DFT results

formula & space group & system & theory & remark & result \\
\hline
bixbyite In2O3 & Ia-3 & Zn on In's site next to interstitial H, on the In site with 6 O neighbours at a mean 2.19 Å, net spin 1 μB at charge +1 and 0 μB at charge 0, in a metastable form at charge 0 & r2SCAN & - & mass-weighted displacement ΔQ between the charge states (+1/0) 1.29 amu^½ Å; largest displacement of an atom between the charge states (+1/0) 0.09 Å \\
amorphous indium gallium oxide with an atomic In:Ga ratio of 1:2 & - & In atom (bonded to 5 O at 2.08 to 2.24 Å), pristine structure from quench run 5 & r²SCAN with semicore states & such values missed their lab check, which had only other elements; a learned potential made the glass & quadrupole coupling C_Q of ¹¹⁵In -148 MHz \\
ligand-exchange reaction (cod)PtH(CH3) + AlH3 → (cod)PtH2 + AlH2(CH3) in the gas phase & - & cod: 1,5-cyclooctadiene & ωB97M-V//ωB97X-D3(BJ) & not checked against measurements & reaction enthalpy at 298 K -46.4 kJ/mol; Gibbs energy of reaction at 100 °C and 1 bar -54.8 kJ/mol; Gibbs energy of reaction at 200 °C and 1 bar -57.0 kJ/mol; Gibbs energy of reaction at 300 °C and 1 bar -59.1 kJ/mol; Gibbs energy of reaction at 400 °C and 1 bar -61.2 kJ/mol \\
Al2O3-covered Si(001) & - & O atom (bonded to 2 Si at 1.65 to 1.67 Å with an angle of 146°; 2.0 Å from the defect's centre; 0.1 Å into the Si from the interface) at a Si dangling bond (backed by two Si and one O) with added F (charge 0; 0.2 Å into the Si from the interface) in a stack & HSE06 ΔSCF & atoms' shifts narrowly missed their lab check; one small model of the interface; includes this model's interface dipole & core-level O 1s binding-energy shift (relative to the mean line inside the amorphous Al2O3 without the defect) -0.22 eV \\
amorphous gallium zinc oxide with an atomic Ga:Zn ratio of 2:1 & - & Ga atom (bonded to 4 O; 2.67 Å from the defect) at an O vacancy (charge +2; the missing O was bonded to 2 Ga and 1 Zn; nearest metals Zn at 2.2 Å, Ga at 2.7 Å, Ga at 3.3 Å, Ga at 3.5 Å and Zn at 3.5 Å) & LAK on r²SCAN geometries & such values missed their lab check; a learned potential made the glass & quadrupole coupling C_Q of ⁷¹Ga -14.4 MHz \\
loss of one Br atom from adsorbed SiBrCH3 to the W(110) surface, leaving SiCH3* and Br* & - & - & RPBE//rev-vdW-DF2 & no saddle, as the path falls straight to the products & energy of the proposed path's top above the adsorbed reactant 0.05 eV \\
SiH3N(CH3)2* on NiSi2(111) (Si-terminated) with 8.7 Cl per nm² pre-adsorbed & - & slab cell with a surface area of 1.15 nm² & rev-vdW-DF2 & this method missed its lab check on clean surfaces; the surface itself rearranges; it binds differently on the clean surface & change in adsorption energy from the clean surface (positive if weaker) 0.54 eV \\
wurtzite ZnO & P63mc & H(i)-Si(Zn), spin-polarized, total moment 1 μB at charge state +2 and 0 μB at charge state +1 & r2SCAN & one charge is never the lowest (negative U); the pair isn't bound at some charges; such barriers missed their lab check, and real ones can be far lower & classical capture barrier from the configuration-coordinate curves (electron capture at charge +2) 0.01 eV; classical capture barrier from the configuration-coordinate curves (hole capture at charge +1) 0.18 eV \\
HfZrO4 & Cmmm & Re on Hf's site & DD-RSH-CAM & spin-orbit coupling matters here, and is left out; less sure for a partly filled d or f shell; the carriers may be the host's own; a charge may not be stable & transition level above valence band (-2/-3) 6.21 eV; transition level below conduction band (-2/-3) 0.31 eV \\
all-amorphous Al2O3-on-InGaZnO4 stack & - & Ga atom (bonded to 4 O at 1.77 to 1.94 Å; 2.7 Å from the defect's centre; 0.5 Å into the amorphous InGaZnO4 from the interface) at an O vacancy (charge +2; 0.2 Å into the amorphous InGaZnO4 from the interface) in a stack & PBEsol ΔSCF on HSE06 geometries & atoms' shifts narrowly missed their lab check; one small model of the interface; includes a wider rearrangement of the stack & final-state (screening) part of the Ga 2p shift (relative to the mean line inside the amorphous InGaZnO4 without the defect) 0.15 eV \\
bilayer MoSi2N4 in the parallel AbBcBbA BcCaCcB configuration & - & under a normal load of 8 GPa, stacking sequence read from the bottom, uppercase = anion & optB86b-vdW & not checked against measurements & interlayer spacing between the facing atomic planes 2.573 Å; electrostatic potential step (vacuum above minus below) 359.3 mV; interlayer shear mode of rigid layers 31.8 cm-1; interlayer breathing mode of rigid layers 62.7 cm-1; mean electrostatic potential at the upper layer's atoms minus the lower's 350.9 mV \\
quartz (SiO2) & P3221 & P(Si)-Ga(Si), charge +1, spin 1/2, about C1 symmetry, nucleus: O with 1 Si at 1.69 Å and 1 Ga at 1.92 Å, with the most spin & PBEsol on HSE06 geometries & HSE06, which gave the structure, may spread the hole too far & isotropic ¹⁷O hyperfine coupling a -18.4 MHz; axial ¹⁷O hyperfine coupling b (A∥ = a + 2b) -74.4 MHz; quadrupole coupling eQVzz/h of ¹⁷O -6.07 MHz; net spin on the atom (in its Voronoi cell) 0.502 electrons \\
CuAu-I ordered In0.5Ga0.5As & - & Ag(Ga) center, In and Ga in alternate (001) planes (the real alloy is mostly random), charge 0, atom: Ga with 4 As at 2.42 to 2.49 Å, 4.3 Å from the defect & r2SCAN & the ground state's spin is unsure & Bader charge of Ga (ground state) 0.67 e; change in the Bader charge of Ga (from the perfect crystal) -0.01 e \\
Zn interstitial in amorphous SiBCN with an H content of 8% & - & Fermi level at the middle of the band gap & DD-PBE0 on r²SCAN geometries & not checked against measurements; the glass is a bond-switching model; no lower charge was tried; the guest binds to a flaw of the glass in some cells & most stable charge state 0.00 e \\
amorphous In-Zn oxide (In:Zn = 1:2) & - & O atom (bonded to 1 In and 3 Zn; 2.91 Å from the defect) at an O vacancy holding one H (charge +1; as H on metal; the missing O was bonded to 4 Zn; nearest metals Zn at 1.8 Å, Zn at 1.8 Å, Zn at 2.0 Å, Zn at 2.4 Å and Zn at 3.1 Å) & HSE06 on r²SCAN geometries & such values missed their lab check; a learned potential made the glass & quadrupole coupling C_Q of ¹⁷O -2.75 MHz \\
HfO2 + 6.25 at.% Y (cation basis), orthorhombic Pbca, antipolar, with 1.56% of O sites empty to balance the dopant charge & - & Hf30Y2O63 SQS supercell, one configuration, matched to the polar phase's (111) plane at +3% biaxial strain, own lowest-energy orientation & r2SCAN & not checked against measurements & shortest edge of the pseudocubic cell 5.126 Å; middle edge of the pseudocubic cell 5.141 Å; longest edge of the pseudocubic cell 5.297 Å \\
4H-SiC & P63mc & Sc(Si)-Cl(C), 4H polytype, charge +1, spin 1/2, on the quasi-cubic site of C and the quasi-cubic site of Si, about Cs symmetry, nucleus: Si with 4 C at 1.87 to 1.90 Å, 3.15 Å from the atom with the most spin, mean of 2 alike & HSE06 & the isotropic part lacks core polarization & isotropic ²⁹Si hyperfine coupling a -27.6 MHz; axial ²⁹Si hyperfine coupling b (A∥ = a + 2b) -1.45 MHz \\
diamond cubic Si & Fd-3m & Sn(Si)-Au(Si), charge +1, spin 1, about C3v symmetry, nucleus: Si with 3 Si at 2.34 to 2.36 Å and 1 Au at 2.42 Å, 2.42 Å from the atom with the most spin, mean of 3 alike & r²SCAN on HSE06 geometries & the ground state is unsure; the isotropic part lacks core polarization & isotropic ²⁹Si hyperfine coupling a -34.5 MHz; axial ²⁹Si hyperfine coupling b (A∥ = a + 2b) -14.0 MHz \\
isolated Fe adatom on the bare TaC(100) surface & - & - & rev-vdW-DF2 & the same calculation in r2SCAN+rVV10 missed its lab check on metal adatoms & adsorption energy from the free atom (negative if bound) -3.268 eV \\
monoclinic ZrO2 & - & Y(Zr)-La(Zr), charge -1, spin 1/2, about C1 symmetry, nucleus: Zr with 7 O at 2.04 to 2.34 Å, 4.02 Å from the atom with the most spin & PBEsol on HSE06 geometries & this charge is never the stable one; the isotropic part is numerically unsure by about 3 MHz; the isotropic part lacks core polarization & isotropic ⁹¹Zr hyperfine coupling a -4.70 MHz \\
clean InN(0001)-(2×2) with In adatoms & - & reaction Zn(C2H5)2(g) → ZnC2H5* + C2H5* (dissociative adsorption; ZnC2H5 goes to the In rest atom and C2H5 to the In adatom) at an adatom and the nearest rest atom (bare In and bare In), in-plane supercell area 1.30 nm² & r²SCAN+rVV10 & - & length of the new Zn-In bond in the product 2.76 Å; length of the new C-In bond in the product 2.19 Å \\
bare Ru(0001) surface & - & band of the rock of CH2 bonded to N and Ru (mixed with the twist of CH2 bonded to N and Ru; one mode per cell) at the reacting site after the step NMe2* → MeN=CH2* + H* (earlier: NMe2 is adsorbed alone), 1.0 nm² per periodic cell & rev-vdW-DF2 & not checked against measurements; the product may have lower forms & infrared intensity (per cell, field normal to the surface) 0.0 km/mol \\
free-standing slab model of the (100) surface of polar orthorhombic Pmn2_1 HfO2 containing 8 cation layers & - & indexed with a = 3.4 Å, b = 5.1 Å, c = 3.8 Å, coverage of 2 H2O per 39 Å² on each surface & r²SCAN+rVV10 & not checked against measurements; sensitive to the arrangement of H & magnitude of the difference between its faces' vacuum levels 0.01 eV; change in ionisation energy from the bare film (from the bulk band edge, mean of both faces) 1.17 eV \\
loss of one O atom from adsorbed CF3C(O)O to the Rh(100) surface, leaving CF3CO* and O* & - & - & rev-vdW-DF2 & not checked against measurements & reaction energy (each species adsorbed separately) -0.25 eV \\